DFT results

With PET-OMat-S+D3(BJ) (machine-learned potential), we obtain for tetragonal PbTiO3 (space group P4mm) (+1.6% uniaxial strain along [110]) a lowest optical phonon at the zone centre (negative if imaginary) of 81.10 cm⁻¹.
Calculations on GeSnO4 (space group #65) (-3% uniaxial strain along [010]) with SevenNet-l3i5 (machine-learned potential) yield a lowest optical phonon at the zone centre (negative if imaginary) of 114.3 cm⁻¹.
With SevenNet-0+D3(BJ) (machine-learned potential), we obtain for Ga2PAs (space group R3m) (on the lattice of In2PAs) a lowest optical phonon at the zone centre (negative if imaginary) of 81.72 cm⁻¹.
With BLYP, we obtain for Hf2Rh (space group #140) a lowest optical phonon at the zone centre (negative if imaginary) of 70.17 cm⁻¹.